r2SCAN+U gives La2FeCrO6 (P21/c) a D_calc of 6.65 g/cc and an E_hull (compound itself excluded from the hull) of 9 meV/atom.

Boltzmann equation in the hybrid HSE06 gives CdMgSe4Zn2 (I-42m, no. 121) (temperature: 300) an average lattice thermal conductivity at 300 K from the Boltzmann transport equation (HSE06) of 7.94 W/(m·K), a lattice contribution to the thermal conductivity at 300 K, minimized over direction (Boltzmann equation, HSE06 hybrid functional) of 7.70 W/(m·K), a highest-to-lowest directional ratio of lattice thermal conductivity κl at 300 K obtained by solving the BTE with HSE06 of 1.05 and a phonon ⟨Γ/ω⟩ at 300 K (HSE06, BTE) of 0.96 %.